* In5P3S3 (space group No. 25): sX-LDA onset of strong absorption (10 per μm) 2.790 eV, reflectance at 589 nm 25.62 %, refractive index at 589 nm 3.031, extinction coefficient at 589 nm 0.227, refractive index at 193 nm 1.851, extinction coefficient at 193 nm 2.091
* Sr2As3P3 (space group No. 8): LAK onset of strong absorption (10 per μm) 1.998 eV, reflectance at 589 nm 31.70 %, refractive index at 589 nm 3.489, extinction coefficient at 589 nm 0.531, refractive index at 193 nm 1.858, extinction coefficient at 193 nm 2.313
* RbCsAu4P2 (space group F222): rMGGAC onset of strong absorption (10 per μm) 1.805 eV, reflectance at 589 nm 33.04 %, refractive index at 589 nm 3.559, extinction coefficient at 589 nm 0.688, refractive index at 193 nm 1.411, extinction coefficient at 193 nm 0.998
* Ga5BAs6 (space group Pm): r²SCAN onset of strong absorption (10 per μm) 2.207 eV, reflectance at 589 nm 36.66 %, refractive index at 589 nm 4.037, extinction coefficient at 589 nm 0.352, refractive index at 193 nm 1.385, extinction coefficient at 193 nm 2.786
* Cd2ZrO4 (space group No. 95): r²SCAN onset of strong absorption (10 per μm) 3.749 eV, reflectance at 589 nm 13.53 %, refractive index at 589 nm 2.164, extinction coefficient at 589 nm 0.000, refractive index at 193 nm 1.946, extinction coefficient at 193 nm 1.104
* MgYGaS4 (space group Imma), neutral S vacancy (next to 1 Ga, 1 Mg and 2 Y), 28-atom cell: PBEsol onset of strong absorption (10 per μm) 2.371 eV, reflectance at 589 nm 25.05 %, refractive index at 589 nm 2.963, extinction coefficient at 589 nm 0.326, refractive index at 193 nm 2.318, extinction coefficient at 193 nm 1.830
* Sr2BiNbO6 (space group No. 146): r²SCAN onset of strong absorption (10 per μm) 3.413 eV, reflectance at 589 nm 16.48 %, refractive index at 589 nm 2.367, extinction coefficient at 589 nm 0.000, refractive index at 193 nm 1.993, extinction coefficient at 193 nm 1.203
* HfTi2S6 (space group No. 12): rev-vdW-DF2 onset of strong absorption (10 per μm) 1.041 eV, reflectance at 589 nm 46.91 %, refractive index at 589 nm 2.804, extinction coefficient at 589 nm 2.580, refractive index at 193 nm 1.634, extinction coefficient at 193 nm 1.582
* Hg2MgBe2Se3Te2 (space group Cm): rSCAN onset of strong absorption (10 per μm) 2.307 eV, reflectance at 589 nm 28.33 %, refractive index at 589 nm 3.243, extinction coefficient at 589 nm 0.310, refractive index at 193 nm 2.024, extinction coefficient at 193 nm 2.142
* SrTaNO2 (space group No. 46): HSE06 onset of strong absorption (10 per μm) 3.087 eV, reflectance at 589 nm 19.77 %, refractive index at 589 nm 2.555, extinction coefficient at 589 nm 0.315, refractive index at 193 nm 2.303, extinction coefficient at 193 nm 0.896
* Au2GeO3 (space group Cc): r²SCAN onset of strong absorption (10 per μm) 2.919 eV, reflectance at 589 nm 19.34 %, refractive index at 589 nm 2.561, extinction coefficient at 589 nm 0.141, refractive index at 193 nm 1.898, extinction coefficient at 193 nm 1.183
* MgHfTiO5 (space group Cmc21): DD-RSH-CAM onset of strong absorption (10 per μm) 6.938 eV, reflectance at 589 nm 9.061 %, refractive index at 589 nm 1.861, extinction coefficient at 589 nm 0.000, refractive index at 193 nm 2.306, extinction coefficient at 193 nm 0.000